Calculated properties

With ωB97M-V/C-PCM//B3LYP-D4, we obtain for the aqueous cleavage of the Si-F bond of Si(OH)3-F by acid hydrolysis with H3O⁺ (6 further explicit waters, etchant at 1 mol/L, associative path) (remark: this method missed its lab check; probably too high, as the hydronium must stay beside the bond) a Gibbs free energy of association of the separated reactants into the reactant complex at 25 °C of 23.4 kJ/mol, a Gibbs energy of activation Δ‡G for TS1 measured from the isolated reactants (formation of the Si-O bond, 25 °C) of 53.1 kJ/mol, a G(first intermediate, adduct) − G(separated reactants) at 25 °C of 42.8 kJ/mol, a free energy of intermediate 2 (an adduct) with respect to the isolated reactants at 25 °C of 66.8 kJ/mol, a free-energy change from the separated reactants to the third transition state at 25 °C (breaking of the Si-F bond and transfer of 2 H) of 88.4 kJ/mol and a Gibbs free energy of the product complex relative to the separated reactants at 25 °C of 63.7 kJ/mol.
Calculations on the aqueous-phase reaction of F⁻ with the gallium silicate model cluster SiF3–OGa(OH)2(H2O) that breaks the Si–O bond (1 M etchant, 3 more waters treated explicitly, associative channel) with ωB97M-V/C-PCM//B3LYP-D4 (remark: this method missed its lab check; includes the metal's uptake of water; the metal may hold too few waters; forms with a further bridge, which can be much lower, were left out) yield a Gibbs free energy of association of the separated reactants into the reactant complex at 25 °C of -28.4 kJ/mol, a Gibbs energy of activation Δ‡G for TS1 measured from the isolated reactants (formation of the Si-F bond, 25 °C) of -11.3 kJ/mol, a G(first intermediate, adduct) − G(separated reactants) at 25 °C of -44.9 kJ/mol, a Gibbs free energy of the second transition state (H transfer) relative to the separated reactants at 25 °C of -37.8 kJ/mol, a free energy of intermediate 2 (an adduct) with respect to the isolated reactants at 25 °C of -44.7 kJ/mol and a free energy of the Si–O bond-forming transition state TS3 relative to the isolated reactants at 25 °C of -32.3 kJ/mol.
Calculations on the Si–H bond of SiH(GeH3)2–H, a SiGe cluster model, cleaved by F⁻ with NH4⁺ in water (3 more waters included explicitly, 1 mol dm⁻³ etchant with its components already associated, proceeds associatively) with PBE0-D3(BJ)/SMD//B3LYP-D4 (remark: this method missed its lab check) yield a Gibbs free energy of association of the separated reactants into the reactant complex at 25 °C of 24.4 kJ/mol, a Gibbs energy of activation Δ‡G for TS1 measured from the isolated reactants (formation of the Si-F bond, 25 °C) of 69.3 kJ/mol, a ΔG(INT) vs. separated reactants (adduct, 25 °C) of 53.4 kJ/mol, a Gibbs free energy ΔG at 25 °C of the second transition state, in which the Si–H bond breaks and hydrogen is transferred, referenced to infinitely separated reactants of 93.4 kJ/mol and a Gibbs free energy of the product complex relative to the separated reactants at 25 °C of 5.0 kJ/mol.
With ωB97M-V/SMD//B3LYP-D4, we obtain for the aqueous oxidation of the Si-H bond of SiH2(NH2)-H (a cluster model of hydrogen-rich nitride or polysilazane) by HO2⁻ (3 further explicit waters, etchant at 1 mol/L, multistep oxidation) (remark: this method missed its lab check) a Gibbs free energy of association of the separated reactants into the reactant complex at 25 °C of 12.9 kJ/mol, a G(first intermediate, adduct) − G(separated reactants) at 25 °C of 14.6 kJ/mol, a Gibbs free energy of the second transition state (H transfer) relative to the separated reactants at 25 °C of 22.2 kJ/mol, a free energy of intermediate 2 (an adduct) with respect to the isolated reactants at 25 °C of -21.7 kJ/mol, a free energy of the Si–O bond-forming transition state TS3 relative to the isolated reactants at 25 °C of 30.7 kJ/mol and a Gibbs free energy change for forming the third intermediate (adduct) from the isolated reactants at 25 °C of -6.6 kJ/mol.
Calculations on the reaction of HF with Ga(OH)F(H2O)–OGa(OH)2(H2O) (model compound for Ga2O3) that cleaves the Ga–O linkage in aqueous solution (microsolvated by 3 extra waters, 1 mol/L etchant, metal binds the entering ligand first) with PBE0-D3(BJ)/SMD//B3LYP-D4 (remark: this method missed its lab check; includes the metal's uptake of water; the metal may hold too few waters; forms with a further bridge, which can be much lower, were left out) yield a Gibbs free energy of association of the separated reactants into the reactant complex at 25 °C of -19.9 kJ/mol, a ΔG‡(TS1) vs. separated reactants (Ga–F formation + H transfer, 25 °C) of 11.7 kJ/mol and a Gibbs free energy of the product complex relative to the separated reactants at 25 °C of -17.7 kJ/mol.
With ωB97M-V/C-PCM//B3LYP-D4, we obtain for the two-HF aqueous cleavage of the Si-N bond in the SiO_xN_y model cluster Si(OSiH3)2(NH2)-NHSiH3 (3 more waters included explicitly, 1 mol dm⁻³ etchant with its components already associated, proceeds associatively) (remark: this method missed its lab check) a Gibbs free energy of association of the separated reactants into the reactant complex at 25 °C of 9.9 kJ/mol, a ΔG‡(TS1) vs. separated reactants (Si–F formation + H transfer, 25 °C) of 14.0 kJ/mol, a G(first intermediate, adduct) − G(separated reactants) at 25 °C of -21.4 kJ/mol, a ΔG(TS2, 2 H transfers) vs. separated reactants at 25 °C of -1.1 kJ/mol, a free energy of intermediate 2 (an adduct) with respect to the isolated reactants at 25 °C of -10.3 kJ/mol and a Gibbs free energy change for forming the third intermediate (adduct) from the isolated reactants at 25 °C of -74.8 kJ/mol.
Calculations on the wet-chemical step in which aqueous HF2⁻ breaks the Si-Cl bond on post-halogen-etch silicon (modeled as the cluster Si(SiH3)3-Cl) (1 M etchant, 2 more waters treated explicitly, associative channel) with ωB97M-V/SMD//B3LYP-D4 (remark: this method missed its lab check) yield a Gibbs free energy of association of the separated reactants into the reactant complex at 25 °C of 15.5 kJ/mol, a ΔG(INT) vs. separated reactants (adduct, 25 °C) of -12.1 kJ/mol and a Gibbs free energy of the product complex relative to the separated reactants at 25 °C of -24.3 kJ/mol.
With DLPNO-CCSD(T)/CBS//B3LYP-D4 plus ωB97M-V/SMD solvation, we obtain for the aqueous cleavage of the Si-H bond of SiH(GeH3)(OH)-H (a cluster model of SiGe) by HF2⁻ (3 further explicit waters, etchant at 1 mol/L, associative path) (remark: this method missed its lab check) a Gibbs free energy of association of the separated reactants into the reactant complex at 25 °C of 22.1 kJ/mol, a Gibbs energy of activation Δ‡G for TS1 measured from the isolated reactants (formation of the Si-F bond, 25 °C) of 65.3 kJ/mol, a ΔG(INT) vs. separated reactants (adduct, 25 °C) of 33.9 kJ/mol, a Gibbs free energy ΔG at 25 °C of the second transition state, in which the Si–H bond breaks and hydrogen is transferred, referenced to infinitely separated reactants of 62.1 kJ/mol and a Gibbs free energy of the product complex relative to the separated reactants at 25 °C of -87.1 kJ/mol.
Calculations on the reaction of H3PO4 with Si(OSiH3)F2–OSiH3 (model compound for SiO2) that cleaves the Si–O linkage in aqueous solution (1 M etchant, 2 more waters treated explicitly, associative channel) with LC-ωPBE-D3(BJ)/SMD//B3LYP-D4 (remark: this method missed its lab check) yield a Gibbs free energy of association of the separated reactants into the reactant complex at 25 °C of 27.1 kJ/mol, a G(first intermediate, adduct) − G(separated reactants) at 25 °C of 25.8 kJ/mol, a free energy of intermediate 2 (an adduct) with respect to the isolated reactants at 25 °C of 48.0 kJ/mol, a Gibbs free energy of TS3 (Si-O bond cleavage) relative to the separated reactants at 25 °C of 59.7 kJ/mol and a Gibbs free energy of the product complex relative to the separated reactants at 25 °C of 28.6 kJ/mol.
With LC-ωPBE-D3(BJ)/SMD//B3LYP-D4, we obtain for the aqueous cleavage of the Si-O bond of Si(OH)3-OSi(OH)3 (a cluster model of SiO2) by H3PO4 (1 further explicit water, etchant at 1 mol/L, associative path) (remark: this method missed its lab check) a Gibbs free energy of association of the separated reactants into the reactant complex at 25 °C of -4.3 kJ/mol, a ΔG‡(TS1) vs. separated reactants (Si–O formation + H transfer, 25 °C) of 61.7 kJ/mol, a G(first intermediate, adduct) − G(separated reactants) at 25 °C of 31.2 kJ/mol, a ΔG(TS2, 2 H transfers) vs. separated reactants at 25 °C of 70.5 kJ/mol, a free energy of intermediate 2 (an adduct) with respect to the isolated reactants at 25 °C of 53.0 kJ/mol and a Gibbs free energy of TS3 (Si-O bond cleavage) relative to the separated reactants at 25 °C of 63.5 kJ/mol.
With LC-ωPBE-D3(BJ)/SMD//B3LYP-D4, we obtain for the Ge-H bond cleavage of cluster Ge(GeH3)3-H (Ge model) by OH⁻(aq) with N(CH3)4⁺(aq) (extra explicit H2O: 3, etchant: 1 mol/L, preassociated, pathway: direct, no adduct) (remark: this method missed its lab check) a Gibbs free energy of association of the separated reactants into the reactant complex at 25 °C of 17.1 kJ/mol, a G_rel of the intermediate after bond scission and attachment of a new group to the center (25 °C, reference: separated reactants) of 115.6 kJ/mol, a Gibbs free energy of the second transition state (H transfer) relative to the separated reactants at 25 °C of 117.3 kJ/mol and a Gibbs free energy of the product complex relative to the separated reactants at 25 °C of 15.7 kJ/mol.
Calculations on the aqueous cleavage of the Si-O bond of Si(OH)2F-OSi(OH)3 (a cluster model of SiO2) by acid hydrolysis with H3O⁺ (6 further explicit waters, etchant at 1 mol/L, associative path) with PBE0-D3(BJ)/SMD//B3LYP-D4 (remark: this method missed its lab check; probably too high, as the hydronium must stay beside the bond) yield a Gibbs free energy of association of the separated reactants into the reactant complex at 25 °C of 1.1 kJ/mol, a ΔG‡(TS1) vs. separated reactants (Si–O formation + H transfer, 25 °C) of 50.5 kJ/mol, a G(first intermediate, adduct) − G(separated reactants) at 25 °C of 45.4 kJ/mol, a Gibbs free energy of the second transition state (H transfer) relative to the separated reactants at 25 °C of 55.6 kJ/mol, a free energy of intermediate 2 (an adduct) with respect to the isolated reactants at 25 °C of 56.5 kJ/mol and a Gibbs free energy of TS3 (Si-O bond cleavage) relative to the separated reactants at 25 °C of 58.8 kJ/mol.
With PBE0-D3(BJ)/SMD//B3LYP-D4, we obtain for the aqueous cleavage of the Si-N bond of the silicon oxynitride cluster model Si(OSiH3)3-NHSiH3 by HF with H3PO4 (3 more waters included explicitly, 1 mol dm⁻³ etchant with its components already associated, proceeds associatively) (remark: this method missed its lab check) a Gibbs free energy of association of the separated reactants into the reactant complex at 25 °C of 23.0 kJ/mol, a Gibbs energy change at 25 °C on going from the separated reactants to transition state 1 (Si-F formation accompanied by 2 H transfers) of 59.0 kJ/mol, a ΔG(INT) vs. separated reactants (adduct, 25 °C) of 10.2 kJ/mol, a ΔG_TS2 relative to the free reactants (Si-N breaking, T = 25 °C) of 23.8 kJ/mol and a Gibbs free energy of the product complex relative to the separated reactants at 25 °C of -26.1 kJ/mol.
With ωB97M-V/C-PCM//B3LYP-D4, we obtain for the aqueous cleavage of the Ge-O bond of Ge(OH)3-OGe(OH)3 (a cluster model of GeO2) by H3PO4 (6 further explicit waters, etchant at 1 mol/L, associative path) (remark: this method missed its lab check) a Gibbs free energy of association of the separated reactants into the reactant complex at 25 °C of 29.0 kJ/mol, a Gibbs energy of activation Δ‡G for TS1 measured from the isolated reactants (formation of the Ge-O bond, 25 °C) of 56.8 kJ/mol, a G(first intermediate, adduct) − G(separated reactants) at 25 °C of 43.9 kJ/mol, a free energy of intermediate 2 (an adduct) with respect to the isolated reactants at 25 °C of 26.9 kJ/mol and a Gibbs free energy of the product complex relative to the separated reactants at 25 °C of 14.2 kJ/mol.
With ωB97M-V/C-PCM//B3LYP-D4, we obtain for Si-Ge bond breaking by OH⁻(aq) in SiGe modeled as a Si(GeH3)(OH)2-GeH3 cluster (1 M etchant, 4 more waters treated explicitly, associative channel) (remark: this method missed its lab check) a Gibbs free energy of association of the separated reactants into the reactant complex at 25 °C of -22.5 kJ/mol, a Gibbs energy of activation Δ‡G for TS1 measured from the isolated reactants (formation of the Si-O bond, 25 °C) of 27.6 kJ/mol, a G(first intermediate, adduct) − G(separated reactants) at 25 °C of -8.8 kJ/mol, a second-intermediate free energy referenced to the free reactants (bond broken, entering group bonded to the centre, 25 °C) of -51.3 kJ/mol, a ΔG(TS3, H transfer) vs. separated reactants at 25 °C of -36.8 kJ/mol and a Gibbs free energy of the product complex relative to the separated reactants at 25 °C of -114.0 kJ/mol.
Calculations on the aqueous cleavage of the Ge-Ge bond of GeH-Ge at a corner of a ten-atom cage cut from germanium and capped with H, as on a (111) face (a cluster model of germanium) by F⁻ (with 3 extra water molecules treated explicitly, 1 mol L⁻¹ etchant, direct pathway involving no adduct) with ωB97M-V/C-PCM//B3LYP-D4 (remark: this method missed its lab check) yield a Gibbs free energy of association of the separated reactants into the reactant complex at 25 °C of 47.7 kJ/mol, a G_rel of the intermediate after bond scission and attachment of a new group to the center (25 °C, reference: separated reactants) of 127.4 kJ/mol, a ΔG‡ of TS2 (Ge–O bond making with H transfer, 25 °C) measured from the separated reactants of 149.5 kJ/mol and a Gibbs free energy of the product complex relative to the separated reactants at 25 °C of 83.6 kJ/mol.
With r²SCAN-D4/SMD//B3LYP-D4, we obtain for the reaction of H3PO4 with Ge(OGeH3)(OH)2–OGeH3 (model compound for GeO2) that cleaves the Ge–O linkage in aqueous solution (1 M etchant, 3 more waters treated explicitly, associative channel) (remark: this method missed its lab check) a Gibbs free energy of association of the separated reactants into the reactant complex at 25 °C of -3.4 kJ/mol, a G(first intermediate, adduct) − G(separated reactants) at 25 °C of 17.0 kJ/mol, a free energy of intermediate 2 (an adduct) with respect to the isolated reactants at 25 °C of 11.6 kJ/mol, a ΔG_TS2 relative to the free reactants (Ge-O breaking, T = 25 °C) of 23.9 kJ/mol and a Gibbs free energy of the product complex relative to the separated reactants at 25 °C of 0.0 kJ/mol.
Calculations on Ge-Si bond breaking by HF2⁻(aq) in SiGe modeled as a GeH2(SiH3)-SiH3 cluster (with 4 extra water molecules treated explicitly, 1 mol L⁻¹ etchant, direct pathway involving no adduct) with ωB97M-V/SMD//B3LYP-D4 (remark: this method missed its lab check) yield a Gibbs free energy of association of the separated reactants into the reactant complex at 25 °C of 26.7 kJ/mol, a ΔG‡ relative to separated reactants (Ge-F forming, Ge-Si breaking, H transfer, 25 °C) of 155.4 kJ/mol and a Gibbs free energy of the product complex relative to the separated reactants at 25 °C of 10.6 kJ/mol.
With ωB97M-V/C-PCM//B3LYP-D4, we obtain for the HF-assisted hydrolysis of the Si–F bond in Si(OH)F2-F in aqueous solution (1 M etchant, 3 more waters treated explicitly, associative channel) (remark: this method missed its lab check) a Gibbs free energy of association of the separated reactants into the reactant complex at 25 °C of 26.7 kJ/mol and a Gibbs energy of activation Δ‡G for TS1 measured from the isolated reactants (formation of the Si-O bond, 25 °C) of 36.8 kJ/mol.
Calculations on the aqueous-phase hydrolysis of the In-P linkage by H3O⁺ in the In(OH)2(H2O)-PH2 cluster representing InP (1 extra explicit H2O, 1 M etchant, hydrolysis) with DLPNO-CCSD(T)/CBS//B3LYP-D4 plus ωB97M-V/SMD solvation (remark: this method missed its lab check; includes the metal's uptake of water; the metal may hold too few waters; with so few waters the separated reactants lie too high, so the etchant seems too reactive) yield a Gibbs free energy of association of the separated reactants into the reactant complex at 25 °C of -57.5 kJ/mol, a Gibbs energy of the first transition state relative to the separated reactants, 2 H transfers, 25 °C of 53.3 kJ/mol, a free-energy change at 25 °C from the separated reactants to the intermediate with the bond unbroken and no new group besides water on the metal of -27.3 kJ/mol, a ΔG_TS2 relative to the free reactants (In-P breaking, T = 25 °C) of -9.5 kJ/mol and a Gibbs free energy of the product complex relative to the separated reactants at 25 °C of -14.0 kJ/mol.
Calculations on the aqueous cleavage of the Ti-N bond of TiF3-NH2 (a cluster model of the oxidised surface of a nitride of Ti) by water (3 further explicit waters, in pure water, hydrolysis) with DLPNO-CCSD(T)/CBS//B3LYP-D4 plus ωB97M-V/SMD solvation (remark: this method missed its lab check; includes the metal's uptake of water; the metal may hold too few waters) yield a Gibbs free energy of association of the separated reactants into the reactant complex at 25 °C of -109.0 kJ/mol, a transition-state Gibbs energy with respect to the separated reactants (Ti–N scission, 25 °C) of -57.2 kJ/mol and a Gibbs free energy of the product complex relative to the separated reactants at 25 °C of -123.1 kJ/mol.
With ωB97M-V/SMD//B3LYP-D4, we obtain for Si-Si oxidation in SiH2(OH)-SiH3 (Si cluster model) by aqueous H2O2 + HF (extra explicit H2O: 3, etchant: 1 M and preassociated, oxidation: multistep) (remark: this method missed its lab check) a Gibbs free energy of association of the separated reactants into the reactant complex at 25 °C of 18.3 kJ/mol, a Gibbs energy change at 25 °C on going from the separated reactants to transition state 1 (Si-O formation accompanied by 5 H transfers) of 64.4 kJ/mol, a ΔG(INT) vs. separated reactants (adduct, 25 °C) of 40.0 kJ/mol, a ΔG(isolated reactants → TS2) at 25 °C (Si-O formation, Si-Si and O-O cleavage and 2 H transfers in TS2) of 99.8 kJ/mol and a Gibbs free energy of the product complex relative to the separated reactants at 25 °C of -516.3 kJ/mol.
Calculations on acid hydrolysis of the Si-C bond of SiF3-C2H5 by H3O⁺ in water (cluster model of an as-deposited or plasma-treated low-k film) (1 M etchant, 3 more waters treated explicitly, associative channel) with ωB97M-V/C-PCM//B3LYP-D4 (remark: this method missed its lab check; probably too high, as the hydronium must stay beside the bond) yield a Gibbs free energy of association of the separated reactants into the reactant complex at 25 °C of 41.1 kJ/mol, a ΔG(INT) vs. separated reactants (adduct, 25 °C) of 84.9 kJ/mol, a Gibbs energy of the second transition state relative to the separated reactants (Si-O forms, Si-C breaks and 3 H transfers, 25 °C) of 196.3 kJ/mol and a Gibbs free energy of the product complex relative to the separated reactants at 25 °C of -20.9 kJ/mol.
With LC-ωPBE-D3(BJ)/SMD//B3LYP-D4, we obtain for Si-Ge bond oxidation by H2O2 + NH3 in water (SiGe, cluster model SiH2(OH)-GeH3) (extra explicit H2O: 3, etchant: 1 M and preassociated, oxidation: multistep) (remark: this method missed its lab check) a Gibbs free energy of association of the separated reactants into the reactant complex at 25 °C of 18.5 kJ/mol, a ΔG‡(TS1) vs. separated reactants (Si–O formation + H transfer, 25 °C) of 34.8 kJ/mol, a ΔG(INT) vs. separated reactants (adduct, 25 °C) of 23.2 kJ/mol, a free energy of the second transition state (formation of the Ge-O bond, cleavage of the Si-Ge and O-O bonds and hydrogen transfer) with respect to the isolated reactants at 25 °C of 65.4 kJ/mol and a Gibbs free energy of the product complex relative to the separated reactants at 25 °C of -433.6 kJ/mol.
Calculations on the aqueous-phase hydrolysis of the Si-O linkage by H3O⁺ in the SiF3-OSi(OH)3 cluster representing SiO2 (1 M etchant, 2 more waters treated explicitly, associative channel) with r²SCAN-D4/SMD//B3LYP-D4 (remark: this method missed its lab check; probably too high, as the hydronium must stay beside the bond) yield a Gibbs free energy of association of the separated reactants into the reactant complex at 25 °C of 20.0 kJ/mol, a Gibbs energy of activation Δ‡G for TS1 measured from the isolated reactants (formation of the Si-O bond, 25 °C) of 46.0 kJ/mol, a G(first intermediate, adduct) − G(separated reactants) at 25 °C of 38.8 kJ/mol, a Gibbs free energy change ΔG on going from the separated reactants to the second TS (Si–O bond formation) at 25 °C of 68.5 kJ/mol, a free energy of intermediate 2 (an adduct) with respect to the isolated reactants at 25 °C of 61.2 kJ/mol and a Gibbs free energy change for forming the third intermediate (adduct) from the isolated reactants at 25 °C of 54.5 kJ/mol.
Calculations on the Si–Si bond-breaking reaction of NH4⁺/F⁻ with SiH(SiH3)(OH)-SiH3, a cluster model for silicon, in water (3 more waters included explicitly, 1 mol dm⁻³ etchant with its components already associated, proceeds associatively) with DLPNO-CCSD(T)/CBS//B3LYP-D4 plus ωB97M-V/SMD solvation (remark: this method missed its lab check) yield a Gibbs free energy of association of the separated reactants into the reactant complex at 25 °C of 21.5 kJ/mol, a Gibbs energy of activation Δ‡G for TS1 measured from the isolated reactants (formation of the Si-F bond, 25 °C) of 46.5 kJ/mol, a G(first intermediate, adduct) − G(separated reactants) at 25 °C of 37.5 kJ/mol, a Gibbs free energy of TS2 (Si–Si bond cleavage) relative to the separated reactants at 25 °C of 70.2 kJ/mol, a second-intermediate free energy referenced to the free reactants (bond broken, entering group bonded to the centre, 25 °C) of 57.5 kJ/mol and a ΔG(TS3, H transfer) vs. separated reactants at 25 °C of 57.3 kJ/mol.
With r²SCAN-D4/SMD//B3LYP-D4, we obtain for Ta-O bond breaking by OH⁻(aq) in Ta2O5 modeled as a TaO(OH)2-OTaO(OH)2 cluster (no added explicit waters, c(etchant) = 1 mol dm⁻³, via hydrolysis) (remark: this method missed its lab check; includes the metal's uptake of water; the metal may hold too few waters; with so few waters the separated reactants lie too high, so the etchant seems too reactive; forms with a further bridge, which can be much lower, were left out) a Gibbs free energy of association of the separated reactants into the reactant complex at 25 °C of -129.7 kJ/mol and a Gibbs free energy of the product complex relative to the separated reactants at 25 °C of -72.2 kJ/mol.
With ωB97M-V/C-PCM//B3LYP-D4, we obtain for NH3-promoted hydrolytic Si-H bond rupture in the SiH2(GeH3)-H cluster of SiGe in water (1 M etchant, 3 more waters treated explicitly, associative channel) (remark: this method missed its lab check) a Gibbs free energy of association of the separated reactants into the reactant complex at 25 °C of 41.1 kJ/mol, a ΔG‡(TS1) vs. separated reactants (Si–O formation + H transfer, 25 °C) of 77.3 kJ/mol, a ΔG(INT) vs. separated reactants (adduct, 25 °C) of 57.8 kJ/mol, a Gibbs free energy ΔG at 25 °C of the second transition state, in which the Si–H bond breaks and hydrogen is transferred, referenced to infinitely separated reactants of 101.1 kJ/mol and a Gibbs free energy of the product complex relative to the separated reactants at 25 °C of -27.5 kJ/mol.
With LC-ωPBE-D3(BJ)/SMD//B3LYP-D4, we obtain for the aqueous cleavage of the Si-C bond of SiF3-CH2SiH3 (a cluster model of SiC or SiCO) by NH2O⁻ (3 further explicit waters, etchant at 1 mol/L, associative path) (remark: this method missed its lab check) a Gibbs free energy of association of the separated reactants into the reactant complex at 25 °C of 28.4 kJ/mol, a G(first intermediate, adduct) − G(separated reactants) at 25 °C of -48.5 kJ/mol, a Gibbs free energy change ΔG on going from the separated reactants to the second TS (Si–O bond formation) at 25 °C of -5.7 kJ/mol, a free energy of intermediate 2 (an adduct) with respect to the isolated reactants at 25 °C of -16.2 kJ/mol, a ΔG‡ of TS3 (step with 3 H transfers) with respect to the separated reactants at 25 °C of 17.7 kJ/mol and a Gibbs free energy change for forming the third intermediate (adduct) from the isolated reactants at 25 °C of -14.4 kJ/mol.
Calculations on water attack on cluster-modeled HfO2 (Hf(OH)3-OHf(OH)3) with Hf-O bond rupture in aqueous solution (neat H₂O, hydrolytic route, 6 added explicit H₂O) with PBE0-D3(BJ)/SMD//B3LYP-D4 (remark: this method missed its lab check; includes the metal's uptake of water; the metal may hold too few waters; forms with a further bridge, which can be much lower, were left out) yield a Gibbs free energy of association of the separated reactants into the reactant complex at 25 °C of -99.8 kJ/mol, a transition-state Gibbs energy with respect to the separated reactants (Hf–O scission, 25 °C) of -48.3 kJ/mol and a Gibbs free energy of the product complex relative to the separated reactants at 25 °C of -77.8 kJ/mol.
Calculations on the aqueous cleavage of the Sc-O bond of ScF2(H2O)-OSc(OH)2(H2O) (a cluster model of Sc2O3) by water (3 further explicit waters, in pure water, hydrolysis) with ωB97M-V/C-PCM//B3LYP-D4 (remark: this method missed its lab check; includes the metal's uptake of water; the metal may hold too few waters; forms with a further bridge, which can be much lower, were left out) yield a Gibbs free energy of association of the separated reactants into the reactant complex at 25 °C of -125.7 kJ/mol, a transition-state Gibbs energy with respect to the separated reactants (Sc–O scission, 25 °C) of -74.7 kJ/mol and a Gibbs free energy of the product complex relative to the separated reactants at 25 °C of -96.5 kJ/mol.
Calculations on the reaction of H2SO4 with Al(OH)2(H2O)–NHAl(OH)2(H2O) (model compound for AlN) that cleaves the Al–N linkage in aqueous solution (3 extra explicit H2O, [preassociated etchant] = 1 M, via initial coordination of the entering group to the metal) with ωB97M-V/C-PCM//B3LYP-D4 (remark: this method missed its lab check; includes the metal's uptake of water; the metal may hold too few waters; forms with a further bridge, which can be much lower, were left out) yield a Gibbs free energy of association of the separated reactants into the reactant complex at 25 °C of -92.4 kJ/mol, a Gibbs energy of activation Δ‡G for TS1 measured from the isolated reactants (formation of the Al-O bond, 25 °C) of -45.6 kJ/mol, a free-energy change from the separated reactants to the second transition state (Al–N bond scission accompanied by hydrogen transfer) at 25 °C of -36.8 kJ/mol and a Gibbs free energy of the product complex relative to the separated reactants at 25 °C of -149.3 kJ/mol.